{"compound": "hydroxylated α-cristobalite SiO2(101) (single silanols, 4.9 OH/nm²)", "system": "band of the bend of OH bonded to Si (mixed with the Si-O stretch of OH bonded to Si; the lower in wavenumber of 2 such; 2 modes per cell) at the reacting site after the step Hf-O-H* + AlMe3 → Hf-O-AlMe2* + CH4 (earlier: HfCl4 binds at O-H and loses Cl as HCl, then H2O replaces the grafted group's Cl with OH, releasing HCl (three times)), computational cell 1.6 nm² in area", "method": "PBEsol", "remark": "not checked against measurements; the product may have lower forms; rough, from few k-points", "IR band intensity per simulation cell (sum over both field directions parallel to the surface) [km/mol]": 200}
{"compound": "Si(111):H", "system": "reaction CH3(g) + H* → CH4(g) (abstraction by a radical) at a surface Si atom, slab model with a 1.15 nm² lateral cell", "method": "HSE06-D3(BJ)//r2SCAN+rVV10 with a CCSD(T) cluster correction", "remark": "r2SCAN+rVV10 missed its lab check on barriers", "energy barrier measured from the adsorbed state [eV]": 0.16, "transition-state energy relative to the separated reactants [eV]": 0.06, "reverse barrier from the adsorbed products [eV]": 1.40, "energetic span δE, max(E_j − E_i) with state j after state i, desorption included [eV]": 0.16}
{"compound": "SiH2(NEt2)2 adsorbed on bare GaAs(110)", "system": "0.55 intact molecules per nm²", "method": "r2SCAN+rVV10", "shortest N-Ga bond length between adsorbate and surface [angstrom]": 2.19, "largest change in Si-N bond length on adsorption [angstrom]": 0.105, "largest change in C-N bond length on adsorption [angstrom]": 0.038, "largest change in Si-H bond length on adsorption [angstrom]": -0.021}
{"compound": "aqueous-phase attack of the H2F3⁻ ion that cleaves the Si–N bond of Si(NH2)(OH)2-NH2 (a cluster representing silicon nitride)", "system": "3 additional explicit water molecules, 1 M etchant, associative mechanism", "method": "ωB97M-V/SMD//B3LYP-D4", "remark": "this method missed its lab check", "G(reactant complex) − G(separated reactants) at 25 °C [kJ mol⁻¹]": -15.4, "ΔG‡(TS1) vs. separated reactants (Si–F formation + H transfer, 25 °C) [kJ mol⁻¹]": 17.4, "ΔG for forming the first intermediate, an adduct, from the separate reactants at 25 °C [kJ mol⁻¹]": -44.8, "Gibbs free energy of the second intermediate (adduct) relative to the separated reactants at 25 °C [kJ mol⁻¹]": -44.0, "free-energy change from the separated reactants to the second transition state (Si–N bond scission accompanied by hydrogen transfer) at 25 °C [kJ mol⁻¹]": -29.1, "product-complex free energy at 25 °C, referenced to the free reactants [kJ mol⁻¹]": -69.9}
{"compound": "O3* → O2* + O* on Rh(211) precovered with 7.5 O/nm²", "system": "slab area 1.07 × 10⁻¹⁴ cm² per cell", "method": "optB88-vdW//rev-vdW-DF2", "remark": "the same calculation in rev-vdW-DF2 missed its lab check on clean surfaces' barriers; an adsorbed state may be short-lived; the layer rearranges into a higher form than its reference, and a lower one may exist; no saddle, as the path falls straight to the products", "maximum energy along the proposed path relative to the separately adsorbed products [eV]": 1.89}
{"compound": "an extra P atom in amorphous Ta40W35Si25", "system": "relaxed from the largest voids, mean over sites", "method": "r2SCAN", "remark": "this method missed its lab check; a learned potential made the glass; the glass settled further at some sites; single hops understate the barrier to diffusion", "activation energy of the lowest-barrier elementary jump [eV]": 1.22, "E_sol at the TS of the minimum-barrier hop (vs. bulk P) [eV]": 0.60}
{"compound": "cubic boron arsenide", "system": "H interstitial paired with Si replacing As, ground-state structure at each charge state q", "method": "HSE06", "remark": "the pair may not be bound; not checked against measurements", "ε(0/2-) − E_v [eV]": 1.81, "pressure coefficient of ε(0/-2) − E_V [meV/GPa]": 1, "pressure coefficient of the (0/-2) transition level relative to the conduction band, as depth below the CBM [meV/GPa]": -8}
{"compound": "bilayer of HfSSe (Se-Hf-S from the bottom) on HfSSe (S-Hf-Se from the bottom) sliding from AbC AcB to AbC BaC stacking", "system": "site letters run upward through the stack, cations lowercase and anions uppercase", "method": "optB86b-vdW", "remark": "the same calculation in r2SCAN+rVV10 missed its lab check; sensitive to the choice of valence shells", "shear domain-wall width w from the Frenkel-Kontorova (FK) model [nm]": 4.39}